bare TiN(100), reaction Zr(NMe2)4 → C8H23N4Zr* + H* (by C-H scission, with the H going to the surface's N; Zr(NMe2)4 = tetrakis(dimethylamido)zirconium), 1.16 nm² cell; r2SCAN+rVV10; length of the H-N bond created by the reaction, measured in the product 1.04 Å
amorphous Si3N4 with surface densities of 4.3 NH2 and 4.3 NH per nm², reaction Hthd → thd* + H* (by O-H scission, opening one of the surface's Si-N bonds; Hthd = 2,2,6,6-tetramethyl-3,5-heptanedione (enol)), 2.33 nm² of surface per supercell; r2SCAN+rVV10 (remark: its edge-sharing tetrahedra may be unusually reactive; one patch of a glass that a learned potential made; the slab has a lower form); length of the H-N bond created by the reaction, measured in the product 1.00 Å; length of the O-Si bond created by the reaction, measured in the product 1.68 Å